Relaxed structures from a DFT study of the aqueous cleavage of the Ti-O bond of Ti(OH)3-OTi(OH)3 (a cluster model of TiO2) by HF2⁻; 2 further explicit waters

They can include metastable forms and fragments. Learned potentials proposed many of the starting structures.

The reactants' complex (2 F, 11 H, 9 O and 2 Ti atoms, charge -1, singlet), relaxed in B3LYP-D4 in a continuum of water:
24
pbc="F F F"
O -1.968 0.722 0.818
Ti -1.26 -0.942 1.176
O -2.044 -1.627 2.688
O -1.5 -1.984 -0.242
O 0.536 -0.732 1.448
Ti 1.998 -0.393 0.432
O 3.53 -0.361 1.441
O 2.18 -1.643 -0.853
O 1.634 1.208 -0.39
F 0.033 -1.986 -2.238
F -2.211 1.301 -1.794
O -0.066 0.567 -2.46
O -0.097 2.754 0.992
H -2.16 0.948 -0.126
H -2.568 -2.444 2.688
H -0.904 -2.031 -1.067
H 3.714 0.295 2.133
H 1.384 -1.852 -1.432
H 1.072 1.855 0.121
H -1.224 0.961 -2.108
H -0.043 -0.439 -2.43
H 0.575 0.855 -1.759
H -0.795 2.057 1.053
H 0.185 2.91 1.906

The products' complex (2 F, 11 H, 9 O and 2 Ti atoms, charge -1, singlet), relaxed in B3LYP-D4 in a continuum of water:
24
pbc="F F F"
O -0.831 -2.184 0.324
Ti 0.885 -1.9 0.772
O 1.769 -3.486 1.029
O 0.976 -0.848 2.31
O 1.705 -0.982 -0.536
Ti -1.345 0.896 -1.771
O -1.95 -0.95 -1.671
O -1.73 0.71 0.344
O 0.342 0.959 -1.722
F -1.749 0.949 -3.589
F -2.029 2.607 -1.476
O 0.121 1.752 1.892
O 1.627 2.781 -0.173
H -1.272 -1.803 -0.509
H 1.32 -4.332 1.179
H 0.649 -1.187 3.159
H -1.972 -1.427 -2.514
H -1.694 -0.213 0.653
H 1.221 -0.242 -1.015
H 0.744 2.154 1.239
H 0.507 0.869 2.106
H -1.069 1.195 0.933
H 2.566 2.54 -0.157
H 1.209 2.142 -0.806

An intermediate (2 F, 11 H, 9 O and 2 Ti atoms, charge -1, singlet), relaxed in B3LYP-D4 in a continuum of water:
24
pbc="F F F"
O 1.246 -2.385 -3.07
Ti 0.404 -1.598 -1.64
O -1.393 -1.774 -1.904
O 0.912 -2.359 -0.094
O 0.788 0.176 -1.536
Ti 0.542 1.762 -0.666
O 1.697 2.125 0.678
O -0.618 0.71 0.833
O -1.066 2.682 -0.896
F 0.531 -1.186 2.113
F 1.372 2.818 -1.938
O 2.372 0.513 2.721
O -2.974 -0.3 -0.179
H 2.133 -2.776 -3.024
H -2.032 -1.31 -1.314
H 0.784 -1.935 0.818
H 1.936 1.559 1.465
H -1.474 0.348 0.506
H -1.741 2.655 -0.2
H -0.173 -0.03 1.346
H 1.681 -0.192 2.565
H 2.167 0.886 3.592
H -3.565 -0.76 0.438
H -3.529 0.37 -0.612

An intermediate (2 F, 11 H, 9 O and 2 Ti atoms, charge -1, singlet), relaxed in B3LYP-D4 in a continuum of water:
24
pbc="F F F"
O -3.706 1.568 -0.036
Ti -2.057 1.44 -0.238
O -1.161 2.805 0.706
O -1.595 1.559 -2.062
O -1.451 -0.246 0.433
Ti -0.203 -1.437 0.739
O -0.119 -2.251 -0.967
O 1.398 -0.17 -0.003
O 1.732 -3.042 1.044
F -1.158 -2.791 1.564
F 0.515 -0.887 2.377
O 0.536 -0.093 -2.605
O 1.425 2.228 1.193
H 2.037 -2.968 1.962
H -1.622 3.439 1.275
H -2.265 1.645 -2.756
H 0.5 -2.98 -1.125
H 1.449 0.716 0.457
H 2.49 -2.749 0.513
H 0.213 -0.949 -2.245
H -0.232 0.518 -2.49
H 1.249 0.017 -0.964
H 0.474 2.498 1.081
H 1.55 2.129 2.149

An intermediate (2 F, 11 H, 9 O and 2 Ti atoms, charge -1, singlet), relaxed in B3LYP-D4 in a continuum of water:
24
pbc="F F F"
O -1.166 0.34 -2.199
Ti -0.768 1.363 -0.271
O 0.988 1.528 -1.013
O -2.278 2.372 -0.764
O -0.951 -0.201 0.496
Ti 0.089 -1.653 1.32
O -0.191 -2.897 0.229
O 1.792 -0.795 0.161
O 0.694 0.377 2.823
F -1.177 -1.98 2.654
F 1.535 -2.306 2.346
O -0.249 -2.142 -2.342
O -0.374 2.365 1.275
H -0.88 0.815 -2.994
H 1.559 2.203 -0.617
H -2.848 2.028 -1.467
H -0.805 -0.592 -2.279
H 1.612 0.061 -0.315
H 0.392 1.188 2.346
H -0.242 -2.475 -1.402
H -0.866 -2.719 -2.815
H 1.655 0.469 2.895
H 2.578 -0.643 0.707
H -0.102 3.295 1.227

The products' complex (2 F, 11 H, 9 O and 2 Ti atoms, charge -1, singlet), relaxed in B3LYP-D4 in a continuum of water:
24
pbc="F F F"
O -0.108 -0.448 1.947
Ti 1.689 -0.881 1.505
O 2.441 -2.572 1.806
O 2.455 -0.073 2.983
O 2.461 0.115 0.217
Ti -0.671 1.137 -1.871
O -0.987 -0.759 -1.552
O -1.186 1.301 0.244
O 1.003 1.139 -1.706
F -0.915 1.07 -3.732
F -1.112 2.982 -1.789
O 0.61 -2.031 -0.011
O -3.201 0.995 -1.933
H 3.16 -2.625 2.453
H -0.227 -0.026 2.812
H 2.349 -0.415 3.885
H -1.913 -1.033 -1.482
H -0.782 0.635 0.874
H 1.924 0.514 -0.539
H -0.042 -1.531 -0.622
H 1.192 -2.54 -0.596
H -1.017 2.177 0.623
H -3.573 1.71 -2.473
H -3.549 1.158 -1.042

The reactants' complex (2 F, 11 H, 9 O and 2 Ti atoms, charge -1, singlet), relaxed in B3LYP-D4 in a continuum of water:
24
pbc="F F F"
O -2.439 -1.715 0.561
Ti -2.287 0.02 1.03
O -2.821 1.12 -0.309
O 2.904 0.178 -0.793
O -0.517 0.339 1.32
Ti 1.104 0.071 0.543
O 2.247 0.747 1.805
O 0.322 -0.481 -1.363
O 0.825 2.028 -0.394
F -0.569 -2.784 -0.786
F -1.018 1.593 -2.078
O 1.302 -1.731 0.788
O -3.313 0.389 2.515
H -1.735 -2.198 0.017
H -2.175 1.335 -1.05
H 2.757 -0.291 -1.63
H 3.194 0.932 1.715
H -0.129 -1.377 -1.298
H -0.296 0.195 -1.761
H 0.092 2.004 -1.09
H 0.661 -2.306 0.295
H 1.614 2.371 -0.842
H -3.449 -0.253 3.23
H 3.725 -0.185 -0.424
